DFT results

compound	system	theory	remark	1/κ_defective − 1/κ_pristine at 300 K [m K/kW]
β-silicon nitride	H incorporated on the N sublattice (H_N), H_N on the 2c site (3-fold axis), q = -2, relaxed to H_i beside V_N, phonon–carrier scattering neglected, 1e20 cm^-3, directional average	r²SCAN + T-matrix and Boltzmann transport	this method missed its lab check on dopants that give free carriers; the defect's scattering is probably a little low; this method makes the pure crystal's conductivity far too high	5.3